crystal & space group & system & functional & remark & electronic density of states near the Fermi level (within about 0.4 eV) [states/eV per atom] \\
\hline
WTiRu$_{2}$O$_{8}$ (tungsten titanium ruthenium oxide) & Cmm2 & substitutional F on the O site ($\mathrm{F_{O}}$) (site 1 of 4), 6.25% F-doped & r2SCAN & doubtful: the average over energy may be far from the value at the Fermi level itself, and can even change the other way & 0.351 \\
InGaSb$_{2}$ (indium gallium antimonide) & Cm & neutral vacant In site ($\mathrm{Va_{In}}$) (10-fold site), calculated in a cell of 32 atoms & r2SCAN & - & 0.384 \\
Ru4AsP & P4mm & - & r2SCAN & - & 0.968 \\
YSe (yttrium selenide) & I4/mmm & neutral Y interstitial ($\mathrm{Y_{i}}$), (001)-oriented, in-plane biaxial strain of -2%, supercell size 32 atoms & LDA & - & 0.486 \\